First-principles data

Crystal, System, Method, Remark, Average tilt of the tails away from the perpendicular to the surface [deg]
(-111) face of bare monoclinic HfO2, "ordered monolayer of the amine C4H11N (R-NH2 → RNH2*, R = butyl), 4.58 molecules/nm², 2 per cell", rev-vdW-DF2, this kind of calculation missed its lab check; such tilts were far too large, 16